Calculated properties

r2SCAN ΔSCF on r2SCAN+rVV10 geometries gives a surface O atom (bonded to Zn, and to Zn of the adsorbate; accepting an H bond from O; 0.7 Å above the adsorbate-free surface's top heavy atom) beside the adsorbed product of the step O-ZnEt* + H2O2 → O-Zn(OEt)* + H2O (earlier: ZnEt2 binds at O-H and loses Et as C2H6) on hydroxylated w-ZnO(0001) with a bridging OH coverage of 5.6 nm⁻² (surface concentration Γ = 0.92 nm⁻²) (remark: its lab check passed, but had no case like this; the slab has an unscreened polarization field; the product may have lower forms) a final-state (screening) part of the O 1s shift (relative to the substrate's own line) of 0.03 eV.